Formula	Symmetry	Method	Result
H2O6OsRb3	P21/m	r2SCAN meta-GGA	site-projected magnetic moment of Os 0.35 Bohr magnetons
RbTl2TiI6	P1	r2SCAN+U+rVV10	site-projected magnetic moment of Ti 0.97 Bohr magnetons
As3Mn4Sb	P-6m2	r2SCAN meta-GGA	site-projected magnetic moment of Sb -0.17 Bohr magnetons
full-Heusler AsCo2Mn	-	r2SCAN meta-GGA	site-projected magnetic moment of Mn 3.43 Bohr magnetons; site-projected magnetic moment of Co 1.30 Bohr magnetons; site-projected magnetic moment of As 0.05 Bohr magnetons
PaRb3Sb3Se8	R-3m	r2SCAN+rVV10	site-projected magnetic moment of Pa 0.97 Bohr magnetons
AgCl6PuSr	P-31c	r2SCAN+U	site-projected magnetic moment of Pu 4.72 Bohr magnetons
F6Li2MnV	R3	r2SCAN+U	site-projected magnetic moment of Mn 4.23 Bohr magnetons; site-projected magnetic moment of V -2.27 Bohr magnetons
trirutile F6FeLiNi	P42nm	r2SCAN+U	site-projected magnetic moment of Ni -1.74 Bohr magnetons; site-projected magnetic moment of Fe 4.09 Bohr magnetons
BFe6Ge2	P-62m	r2SCAN meta-GGA	site-projected magnetic moment of Ge -0.09 Bohr magnetons; site-projected magnetic moment of B -0.20 Bohr magnetons
MnNi2Rh5	I4/mmm	r2SCAN meta-GGA	site-projected magnetic moment of Mn 3.72 Bohr magnetons; site-projected magnetic moment of Ni -0.83 Bohr magnetons
Ce3NiPb2Pt2Sn	Amm2	r2SCAN meta-GGA	site-projected magnetic moment of Ni 0.04 Bohr magnetons
Eu3O6Sb	R-3	r2SCAN meta-GGA	site-projected magnetic moment of Eu 6.44 Bohr magnetons
Au2GdKSb2	P-3m1	r2SCAN+rVV10	site-projected magnetic moment of Gd 7.08 Bohr magnetons
Fe3La4NiO12	P-1	r2SCAN+U	site-projected magnetic moment of Ni 1.52 Bohr magnetons
AlMoTiV	F-43m	r2SCAN meta-GGA	site-projected magnetic moment of Ti -0.63 Bohr magnetons; site-projected magnetic moment of V 1.29 Bohr magnetons; site-projected magnetic moment of Mo -0.37 Bohr magnetons
Cr3Mg2NiS8	R-3m	r2SCAN meta-GGA	site-projected magnetic moment of Ni -0.82 Bohr magnetons; site-projected magnetic moment of Cr 2.76 Bohr magnetons
SrCeEuNbO6	P-1	r2SCAN+U	site-projected magnetic moment of Eu 6.63 Bohr magnetons
CoPt2Rh	P4mm	r2SCAN meta-GGA	site-projected magnetic moment of Co 2.29 Bohr magnetons; site-projected magnetic moment of Rh 1.03 Bohr magnetons
CmIr2	Fd-3m	r2SCAN meta-GGA	magnetic moment per Cm site 6.87 Bohr magnetons; site-projected magnetic moment of Ir -0.08 Bohr magnetons
CoRh5S8	F-43m	r2SCAN meta-GGA	site-projected magnetic moment of Co 1.98 Bohr magnetons
Al2GaSr8	C2/m	r2SCAN meta-GGA	site-projected magnetic moment of Ga -0.20 Bohr magnetons; site-projected magnetic moment of Al -0.06 Bohr magnetons
Co2NiPt9	P4/mmm	r2SCAN meta-GGA	site-projected magnetic moment of Co 2.29 Bohr magnetons; site-projected magnetic moment of Ni 0.96 Bohr magnetons
Cl3I2Pu2	C2/m	r2SCAN+rVV10	site-projected magnetic moment of Pu 5.14 Bohr magnetons; site-projected magnetic moment of I -0.04 Bohr magnetons
Sr4InP	C2/c	r2SCAN meta-GGA	site-projected magnetic moment of In 0.09 Bohr magnetons